| compound | symmetry | case | theory | mean outward NN displacement Δr around the defect [angstrom] | maximum atomic displacement in the host lattice [angstrom] |
|---|---|---|---|---|---|
| ScHf6N8 | Fm-3m | point defect V(N)× (5-fold site), 60-atom cell | DFT-r2SCAN | 0.098 | 0.124 |
| Ta5Mo4Fe | P4/mmm | point defect V(Fe)×, 40-atom cell | DFT-r2SCAN | -0.035 | 0.036 |
| MgCu2P2O8 | P1 | neutral P-on-Cu antisite (site 2 of 2), 26-atom cell | DFT-r2SCAN | -0.041 | 0.690 |
| Hf8C5N3 | R-3m | point defect V(N)×, 32-atom cell | DFT-r2SCAN | 0.043 | 0.049 |
| Pb2AuI7 | P-1 | point defect V(Pb)×, 30-atom cell | DFT-r2SCAN | 0.058 | 0.935 |
| Nb5W2 | I4/mmm | neutral Nb vacancy (site 1 of 3), 35-atom cell | DFT-r2SCAN | -0.085 | 0.088 |
| Fe2Pt3Ni3 | I4_122 | point defect V(Fe)×, 32-atom cell | DFT-PBEsol | -0.010 | 0.062 |
| SbSBr | C2/m | point defect Sb(S)×, 36-atom cell | r2SCAN+D3(BJ) | 0.026 | 0.218 |
| Ti2Ir6B | P4/mmm | point defect Ir(Ti)×, 36-atom cell | DFT-r2SCAN | 0.015 | 0.071 |
| BaTiV2O8 | C2/m | neutral vanadium-on-Ti antisite defect, 48-atom cell | DFT-r2SCAN | -0.036 | 0.065 |
| Sr2InAs2 | Cc | point defect As(In)×, 30-atom cell | DFT-r2SCAN | 0.079 | 0.460 |
| Nb2VMo | Fm-3m | point defect Nb(Mo)×, 32-atom cell | DFT-r2SCAN | 0.035 | 0.035 |
| Nb2Ir9Rh | P4/mmm | neutral Rh vacancy, 48-atom cell | DFT-r2SCAN | -0.016 | 0.043 |
| Li6NCl3 | P-3m1 | point defect Cl(N)×, 40-atom cell | DFT-PBEsol | 0.288 | 0.410 |
| TiRuAl2 | F-43m | point defect V(Al)× (next to 4 Al and 4 Ti), 32-atom cell | DFT-r2SCAN | -0.129 | 0.199 |
| GaCl | C2/m | neutral Cl-on-Ga antisite, 32-atom cell | rVV10 | 0.118 | 0.379 |
| Ag4Cu | I4/mmm | neutral Ag-on-Cu antisite, 25-atom cell | DFT-r2SCAN | 0.050 | 0.072 |
| WSeS | P-6m2 | point defect V(W)× (next to 6 Se), 24-atom cell | r2SCAN+rVV10 | -0.022 | 0.089 |
| Mn2Cr3AlS8 | R-3m | point defect V(S)× (next to 1 Al, 2 Cr and 1 Mn), 28-atom cell | DFT-r2SCAN | -0.059 | 0.407 |
| Rh2NiInB | P4/mmm | point defect V(In)×, 30-atom cell | DFT-r2SCAN | 0.013 | 0.044 |
| Ca3Ni2Ga3 | P-1 | point defect V(Ca)× (14-fold site), 32-atom cell | DFT-r2SCAN | 0.203 | 0.691 |
| TaAl7 | Fm-3m | neutral Al vacancy (next to 12 Al), 64-atom cell | DFT-r2SCAN | 0.012 | 0.079 |
| Zr2S3 | P-31c | point defect V(Zr)× (site 3 of 3), 40-atom cell | DFT-r2SCAN | 0.034 | 0.222 |
| La2Au4Al3Si | P-4m2 | neutral Si-on-Au antisite (site 1 of 3), 30-atom cell | DFT-r2SCAN | 0.039 | 0.040 |